{"compound": "Mn2Ni9Pt", "space_group": "P-3m1", "method": "optB88-vdW", "density of states N(E) averaged over approximately EF ± 0.4 eV [states/eV per atom]": 1.298, "degree of spin polarisation around EF [%]": -17.84, "largest local spin magnetic moment μ_spin [Bohr magnetons]": 3.334}
{"compound": "C2Nb4SSeTe2", "space_group": "Cm", "method": "HSE06+D3(BJ)", "density of states N(E) averaged over approximately EF ± 0.4 eV [states/eV per atom]": 0.166, "ΔE_mix vs. P3m1 Nb2CSTe and P3m1 Nb2CSeTe [meV atom⁻¹]": 1.222}
{"compound": "GeLa4Ru4Si3", "space_group": "I4mm", "system": "external pressure of 0.5 GPa", "method": "r2SCAN+SOC", "density of states N(E) averaged over approximately EF ± 0.4 eV [states/eV per atom]": 0.656}
{"compound": "N3NbTa2", "space_group": "P-62c", "method": "LDA", "density of states N(E) averaged over approximately EF ± 0.4 eV [states/eV per atom]": 0.136}
{"compound": "Ga3Mn2Ru", "space_group": "P4/mmm", "method": "LDA (VWN)", "density of states N(E) averaged over approximately EF ± 0.4 eV [states/eV per atom]": 0.822, "degree of spin polarisation around EF [%]": -30.26, "largest local spin magnetic moment μ_spin [Bohr magnetons]": 2.651}
{"compound": "Hf2N6NbZr3", "space_group": "P-6m2", "method": "HSE06", "density of states N(E) averaged over approximately EF ± 0.4 eV [states/eV per atom]": 0.234}
{"compound": "SeZr", "space_group": "P63/mmc", "method": "LDA", "density of states N(E) averaged over approximately EF ± 0.4 eV [states/eV per atom]": 0.381, "energy relative to the P-6m2 phase [meV atom⁻¹]": 62.99}
{"compound": "CuSb2", "space_group": "Pnnm", "method": "r2SCAN+SOC", "density of states N(E) averaged over approximately EF ± 0.4 eV [states/eV per atom]": 0.450}
{"compound": "Ge3LaNi", "space_group": "I4mm", "method": "PBEsol", "remark": "doubtful", "density of states N(E) averaged over approximately EF ± 0.4 eV [states/eV per atom]": 0.281}
{"compound": "Cu8NiTi3", "space_group": "P-3m1", "method": "PBEsol", "density of states N(E) averaged over approximately EF ± 0.4 eV [states/eV per atom]": 0.704, "polycrystalline shear modulus in the Voigt-Reuss-Hill approximation [GPa]": 25.28, "polycrystalline Young's modulus (Hill) [GPa]": 71.85, "elastic tensor component C11 [GPa]": 198.1, "elastic tensor component C12 [GPa]": 154.2, "elastic tensor component C13 [GPa]": 97.43}
{"compound": "Ag6In3Nb2Ta", "space_group": "Cmmm", "method": "HISS", "density of states N(E) averaged over approximately EF ± 0.4 eV [states/eV per atom]": 0.394}
{"compound": "In2Al5N4As3", "space_group": "Cm", "system": "on the lattice of In2Ga5N4As3", "method": "r2SCAN", "density of states N(E) averaged over approximately EF ± 0.4 eV [states/eV per atom]": 0.065}
{"compound": "PtMn", "space_group": "P4/mmm", "system": "+1.5% biaxial strain in the (110) plane", "method": "PBEsol+SOC", "density of states N(E) averaged over approximately EF ± 0.4 eV [states/eV per atom]": 0.585, "largest local spin magnetic moment μ_spin [Bohr magnetons]": 3.647, "max. abs. orbital moment on a single atom [Bohr magnetons]": 0.036, "expt.": "unstrained PtMn (P4/mmm): ordered moment = 4.3 μB (for Mn, atomically ordered)"}
{"compound": "LaSSeY", "space_group": "Cm", "method": "BEEF-vdW", "density of states N(E) averaged over approximately EF ± 0.4 eV [states/eV per atom]": 0.536}
{"compound": "NiSc", "space_group": "Pm-3m", "method": "PBEsol", "density of states N(E) averaged over approximately EF ± 0.4 eV [states/eV per atom]": 0.680, "largest normal-mode wavenumber at the simulation cell's Brillouin-zone center [1/cm]": 257.2}
{"compound": "B2GeMo6", "space_group": "P312", "method": "r2SCAN", "density of states N(E) averaged over approximately EF ± 0.4 eV [states/eV per atom]": 0.497, "largest normal-mode wavenumber at the simulation cell's Brillouin-zone center [1/cm]": 632.8, "ΔE_mix vs. P-31m Mo2Ge and P-31m Mo2B [meV atom⁻¹]": 166.2}
{"compound": "AsIn6N2P2Sb", "space_group": "P1", "method": "PBEsol", "density of states N(E) averaged over approximately EF ± 0.4 eV [states/eV per atom]": 0.091, "polycrystalline shear modulus in the Voigt-Reuss-Hill approximation [GPa]": 29.80, "polycrystalline Young's modulus (Hill) [GPa]": 78.60, "VRH Poisson's ratio": 0.319, "theoretical Vickers hardness (Hv, empirical model) [GPa]": 4.500, "longitudinal wave velocity of the polycrystalline aggregate [km s⁻¹]": 4.385}
{"compound": "Zr2AlC", "space_group": "R3m", "method": "rev-vdW-DF2", "density of states N(E) averaged over approximately EF ± 0.4 eV [states/eV per atom]": 0.481}
{"compound": "In2Sc3Sn", "space_group": "P4/mmm", "method": "PBEsol", "density of states N(E) averaged over approximately EF ± 0.4 eV [states/eV per atom]": 0.945, "largest normal-mode wavenumber at the simulation cell's Brillouin-zone center [1/cm]": 240.7}
{"compound": "Cu2V3", "space_group": "I4/mmm", "method": "LDA", "density of states N(E) averaged over approximately EF ± 0.4 eV [states/eV per atom]": 0.779}
{"compound": "AlB2-type B2V", "method": "LDA (VWN)", "density of states N(E) averaged over approximately EF ± 0.4 eV [states/eV per atom]": 0.403}
{"compound": "As2Mo3P", "space_group": "P-62c", "method": "PBEsol", "density of states N(E) averaged over approximately EF ± 0.4 eV [states/eV per atom]": 0.436, "polycrystalline shear modulus in the Voigt-Reuss-Hill approximation [GPa]": 121.4, "polycrystalline Young's modulus (Hill) [GPa]": 306.1, "largest normal-mode wavenumber at the simulation cell's Brillouin-zone center [1/cm]": 368.9, "ΔE_mix vs. P-6m2 MoP and P-6m2 MoAs [meV atom⁻¹]": 19.55, "VRH Poisson's ratio": 0.260}
{"compound": "Pt2S3Se5Ti2", "space_group": "Pm", "method": "optB86b-vdW", "density of states N(E) averaged over approximately EF ± 0.4 eV [states/eV per atom]": 0.317}
{"compound": "Mo2NiPtTi8", "space_group": "I4/mmm", "system": "-1.5% equibiaxial strain in (100)", "method": "HSE06", "density of states N(E) averaged over approximately EF ± 0.4 eV [states/eV per atom]": 0.966, "energy relative to the unstrained structure [meV atom⁻¹]": 4.722, "mean biaxial stress (tension positive) [GPa]": -2.772}
{"compound": "BaGeMg", "space_group": "P4/nmm", "method": "HSE12+SOC", "density of states N(E) averaged over approximately EF ± 0.4 eV [states/eV per atom]": 0.064}
{"compound": "CdInSc2", "space_group": "C2/m", "method": "LAK", "density of states N(E) averaged over approximately EF ± 0.4 eV [states/eV per atom]": 0.680}
{"compound": "SSeTe2Zr2", "space_group": "Cm", "method": "rVV10", "remark": "doubtful: it relaxed to a cell whose proportions differ from the given one's by over 8%", "density of states N(E) averaged over approximately EF ± 0.4 eV [states/eV per atom]": 0.205, "ΔE_mix vs. Cm Zr2SSe3 and Cm Zr2STe3 [meV atom⁻¹]": -3.332}
{"compound": "Pt4Ta", "space_group": "I4/m", "method": "HSEsol+SOC", "density of states N(E) averaged over approximately EF ± 0.4 eV [states/eV per atom]": 0.658}
{"compound": "GeMoSi7W3", "space_group": "P4mm", "method": "rVV10", "density of states N(E) averaged over approximately EF ± 0.4 eV [states/eV per atom]": 0.154}
{"compound": "HfB", "space_group": "P21/m", "method": "WC", "density of states N(E) averaged over approximately EF ± 0.4 eV [states/eV per atom]": 0.537}
{"compound": "Ag2Pd5Pt", "space_group": "P2/m", "method": "LDA", "density of states N(E) averaged over approximately EF ± 0.4 eV [states/eV per atom]": 1.290}
{"compound": "Mo2NbRu9", "space_group": "P-3m1", "method": "r2SCAN-L", "density of states N(E) averaged over approximately EF ± 0.4 eV [states/eV per atom]": 1.040, "ΔE_mix vs. Pm-3m NbRu3 and Pm-3m MoRu3 [meV atom⁻¹]": -2.392}